Calculated properties

[r²SCAN on r²SCAN+rVV10 geometries] amorphous Al2O3 bearing 7.2 fluorine atoms per square nanometer, C atom (bonded to 3 H and C; one of 3 alike) of intact adsorbed GaEt3, surface coverage 0.90 nm⁻² (remark: one small patch, and a learned potential made the glass; the surface is metastable, as it has a lower form; a bond of the surface opens): ground-state Bader charge of C = 0.12 e, atoms-in-molecules (AIM) charge on C with the core vacancy present and its charge counted = -1.09 e, number of electrons gained by the adsorbate on core-hole formation from Bader analysis, which overestimates the charge transfer = 0.10, difference between the highest and lowest initial-state C 1s shifts of like atoms = 0.09 eV
[r²SCAN on r²SCAN+rVV10 geometries] hydroxylated monoclinic HfO2(-111), with 2.3 terminal OH and 2.3 bridging OH per nm², C atom (in C9H23HfN3; bonded to 3 H and N; one of 3 alike) of the adsorbed product of the step O-Hf(NEtMe)3* + O → O-Hf(NEtMe)2(NMeCHMe)* + OH (earlier: Hf(NEtMe)4 binds at O-H and loses NEtMe as HNEtMe), coverage 0.76 per nm² (remark: the product may have lower forms): ground-state Bader charge of C = 0.21 e, atoms-in-molecules (AIM) charge on C with the core vacancy present and its charge counted = -0.87 e, number of electrons gained by the adsorbate on core-hole formation from Bader analysis, which overestimates the charge transfer = 0.17, difference between the highest and lowest initial-state C 1s shifts of like atoms = 0.14 eV
[r²SCAN on r²SCAN+rVV10 geometries] clean TiN(100) surface, C atom (bonded to 2 H, N and C; C-N 1.45 Å, C-C 1.53 Å) of intact adsorbed Hf(NEtMe)4, surface coverage 0.56 nm⁻² (remark: the hole is probably overscreened in this small cell; a charge-transfer final state, so the main line may lie higher): atoms-in-molecules (AIM) charge on C with the core vacancy present and its charge counted = -0.74 e, number of electrons gained by the adsorbate on core-hole formation from Bader analysis, which overestimates the charge transfer = 0.69
[r²SCAN on r²SCAN+rVV10 geometries] amorphous SiO2 bearing 4.1 fluorine atoms per square nanometer, C atom (bonded to 3 H and Al; one of 2 alike) of intact adsorbed AlMe2Cl, surface coverage 0.69 nm⁻² (remark: one small patch, and a learned potential made the glass; the surface is metastable, as it has a lower form; at best metastable, as a reacted form is lower): ground-state Bader charge of C = -0.74 e, atoms-in-molecules (AIM) charge on C with the core vacancy present and its charge counted = -1.37 e, number of electrons gained by the adsorbate on core-hole formation from Bader analysis, which overestimates the charge transfer = 0.04, difference between the highest and lowest initial-state C 1s shifts of like atoms = 0.27 eV